Calculated properties

## CoRuGeSi [P4mm]
DFT (PBE) results
formation energy: -0.2 eV/atom

## ilmenite-type lithium niobate, -2.25% biaxial strain in the (0001) plane, other dimensions held
HSE06@PBE results
calculated band gap: 5.8 eV
experiment: unstrained LiNbO3 (R3c): optical gap = 3.8 eV (single crystal, approximate, absorption edge at 330 nm)